First-principles data

Formula, Space group, System, Theory, Result
monoclinic Ge₂S₃Se, Pm, (100) in-plane biaxial strain of -2%, B1WC, calculated energy band gap 0.8 eV
triclinic PtGe₃S₄Se₂Te₂, P1, -, PET-OMat-S+D3(BJ) (machine-learned potential), atomic volume 22 Å³ per atom
cubic boron nitride, F4̄3m, "biaxially strained by +1% in the (111) plane, cell otherwise fixed", r2SCAN, strain energy Es 3.608 meV per atom; average of the two in-plane principal stresses (tension taken as positive) 10.40 GPa
tetragonal V₅Mo₂, I4/mmm, -, r2SCAN, atomic volume 14 Å³ per atom
trigonal Cd₄S₂SeTe, P3m1, -, PBEsol, "elastic stiffness c44 12.72 GPa; VRH Poisson's ratio 0.368; longitudinal sound velocity vl (polycrystalline) 3.650 km/s; speed of sound (shear waves, polycrystal) 1.667 km/s; θD from elastic constants 184.8 K"
tetragonal Pt₄Zn, I4/m, -, PBEsol, lowest Γ-point phonon frequency excluding acoustic modes (imaginary reported as negative) 91.69 cm-1
Sn3Te4, R-3m, -, HSE03, calculated energy band gap 0.0 eV
ZrSiO4, I41/amd, +1.5% biaxial strain in the (110) plane, vdW-DF-C09, strain energy Es 4.641 meV per atom; average of the two in-plane principal stresses (tension taken as positive) 4.521 GPa